DFT results

## AuCa2Si3 (110) in Fmmm
r²SCAN results
work function: 3.7 eV

## In7Pd4La3 (112) in C2/m
r²SCAN+rVV10 results
work function: 3.9 eV

## GaZnAg4 (001) in Pnma
RPBE results
work function: 4.2 eV

## ordered Ag2Te0.5Se2.5 (231) in I4/m
r²SCAN results
work function: 5.2 eV